First-principles data

amorphous In-Ga-Zn oxide (In:Ga:Zn = 1:4:1), O vacancy holding two H (charge +1; as H2; the missing O was bonded to 1 In and 2 Ga; nearest metals Ga at 2.1 Å, In at 2.5 Å, Ga at 2.6 Å, Ga at 2.9 Å and Ga at 3.4 Å) / LAK on r2SCAN geometries (remark: not checked against measurements; a learned potential made the glass; this form is never the stable one in HSE06) / standard deviation of the whole ESR pattern from In, Ga and H hyperfine splittings 63.2 mT / standard deviation of the whole ESR pattern from In, Ga and H hyperfine splittings (without the nucleus that adds most) 24.5 mT / participation ratio of the spin (as a share of a cell of about 170 atoms) 0.044
gas-phase ion-pair formation e⁻ + SiMe2Br2 → SiMeBr2⁺ + CH3⁻ + e⁻ / CCSD(T)//ωB97X-D3(BJ) (remark: not checked against measurements) / thermochemical threshold energy at 0 K 11.00 eV